Simulation summary

vdW-DF-cx predicts that a substitutional indium impurity at the tungsten site in strontium tungstate (No. 15) (1 in 4) has a net spin moment of the cell of 3 μB and a largest spin moment on one atom of 0.753 μB.
DFT (LDA) predicts that gallium fluoride (No. 166) has a mean electron mass of 0.38 electron masses.
DFT-r2SCAN predicts that a (11-20)-oriented surface of LiNbO3-type magnesium metastannate (7.9 Å film) has an ionization potential of 7.04 eV.
r2SCAN+rVV10 gives a substitutional iridium impurity at the cobalt site in CoNi (No. 141) (1 in 16) a substitution energy of 0.05 eV.